Simulation summary

We ran AM05 on monoclinic TaNbSnO₆ (C2) (remark: doubtful: it includes the strain energy of another functional's geometry) and found that its Ta₂SnO₆–Nb₂SnO₆ mixing energy (C2/c endmembers as reference) is 0.436 meV/atom.